At the r²SCAN level, Cs3Ga3Te2S4 [No. 15] shows a formation energy of -1.11 eV/atom.
According to r²SCAN, Mg2GaGe2P5 [No. 20] has a formation energy of -0.41 eV/atom.
At the r²SCAN level, RbK3Lu3HfO7N [No. 31] shows a formation energy of -2.76 eV/atom.
According to r²SCANh, Mg7HgCd16Zn8O32 [C2/m] has a formation energy of -1.62 eV/atom.
At the r²SCAN level, NiZr2Te4 [No. 12] shows a formation energy of -0.82 eV/atom.
At the r²SCAN level, Er5Pd2Au [No. 130] shows a formation energy of -0.76 eV/atom.
According to rev-vdW-DF2, RhBiSb [No. 14] has a formation energy of -0.30 eV/atom.
According to r²SCAN, RuP [No. 62] has a formation energy of -0.63 eV/atom.